Calculated properties

## Pt10GeSi4 [P-1, No. 2], Sn at the Si position (site 2 of 2), 1 in 8
OFR2 results
DOS near E_F (about ±0.4 eV): 0.229 states/eV per atom

## rock salt hafnium monocarbide [Fm-3m, No. 225], Ru at the Hf position, 1 in 16
DFT-PBEsol results
DOS near E_F (about ±0.4 eV): 0.297 states/eV per atom

## Ca2Mg3Ga [R-3m, No. 166]
DFT (LDA) results
DOS near E_F (about ±0.4 eV): 0.603 states/eV per atom

## ZrTiN2 [P-3m1, No. 164], neutral Ti-on-Zr antisite defect, 32-atom cell
DFT-PBEsol results
DOS near E_F (about ±0.4 eV): 0.351 states/eV per atom